First-principles data

La2VCrO6 (P4/mmm)
functional: DFT-PBEsol
electronic DOS in a window of about ±0.2 eV centered on the Fermi energy: 0.368 states/eV per atom
spin polarization near the Fermi level: 39.72 %
largest atomic spin magnetic moment: 2.484 μB

VPtSi (F-43m)
functional: rSCAN
electronic DOS in a window of about ±0.2 eV centered on the Fermi energy: 0.669 states/eV per atom
avg. Fermi velocity vF: 1.802 10⁵ m/s
spin polarization near the Fermi level: 100 %
largest atomic spin magnetic moment: 1.115 μB

L12 TiPd3
functional: DFT-r2SCAN
remark: doubtful
electronic DOS in a window of about ±0.2 eV centered on the Fermi energy: 0.324 states/eV per atom

HfZr2CN2 (P3m1)
functional: PBE+rVV10L
electronic DOS in a window of about ±0.2 eV centered on the Fermi energy: 0.301 states/eV per atom

Nb2ZrPdSi4 (Pm)
functional: MS2
electronic DOS in a window of about ±0.2 eV centered on the Fermi energy: 0.516 states/eV per atom

FeCoB2 (Amm2)
functional: revPBE
electronic DOS in a window of about ±0.2 eV centered on the Fermi energy: 0.625 states/eV per atom
avg. Fermi velocity vF: 2.063 10⁵ m/s
spin polarization near the Fermi level: -33.04 %
largest atomic spin magnetic moment: 1.015 μB

potassium hexachlorotantalate(IV) (Fm-3m)
functional: DFT-r2SCAN
electronic DOS in a window of about ±0.2 eV centered on the Fermi energy: 0.805 states/eV per atom

La2Ni2I (P-6m2), -0.75% biaxial strain in the (11-20) plane
functional: SCAN
electronic DOS in a window of about ±0.2 eV centered on the Fermi energy: 0.921 states/eV per atom

Si2CGe (P-4m2)
functional: DFT (LDA)
electronic DOS in a window of about ±0.2 eV centered on the Fermi energy: 0.222 states/eV per atom
avg. Fermi velocity vF: 5.223 10⁵ m/s
elastic stiffness c11: 135.4 GPa
elastic stiffness c12: 137.4 GPa
elastic stiffness c13: 98.01 GPa
elastic stiffness c33: 229.7 GPa

Ru3Al (Immm)
functional: TPSS
electronic DOS in a window of about ±0.2 eV centered on the Fermi energy: 0.905 states/eV per atom
avg. Fermi velocity vF: 3.232 10⁵ m/s

Nb2CN (Pmmn)
functional: DFT-r2SCAN
electronic DOS in a window of about ±0.2 eV centered on the Fermi energy: 0.397 states/eV per atom

Nb3SnSe2S6, two-dimensional crystal, +1.5% in-plane biaxial strain
functional: GFN1-xTB (tight binding)
electronic DOS in a window of about ±0.2 eV centered on the Fermi energy: 0.813 states/eV per atom
strain energy: 2.591 meV atom⁻¹
average in-plane stress σ2D (+ tensile, − compressive): 0.848 N/m